With RPBE//r2SCAN+rVV10, we obtain for Si(110), with one H on each top Si atom, after replacing 0.8 H per nm² by Br (1.25 nm² cell) (remark: r2SCAN+rVV10 missed its lab check on level shifts) a shift of the vacuum level from the unmodified surface (against the potential deep in the slab) of 0.16 eV.